Simulation summary

Within AM05, PbCaC2O6 (R-3) (lattice parameters set to CaCdC2O6 values) is found to have a calculated electronic band gap of 4.14 eV.